MACE-MPA-0 (machine-learned potential) predicts that SnIrFeMn (No. 47) (remark: without LO-TO splitting) has a highest zone-center phonon of 224 cm-1.
r²SCAN predicts that Li2MgTiSe4 (P2/m) has a calculated band gap of 0.19 eV.